Calculated properties

[an optimally tuned hybrid (PBE-based)] Zn₂SeS in P4̄m2: tuned short-range exact-exchange admixture = 33.6 %, second central moment of the Wannier function used in the tuning procedure = 3.10 Å²